YNbN2 (P63/mmc), biaxially strained by +1.5% in the (0001) plane | hybrid DFT (HSE06) | calculated smallest direct gap 0.782 eV | energy relative to the unstrained cell 9.329 meV/atom | mean in-plane stress, positive in tension 8.086 GPa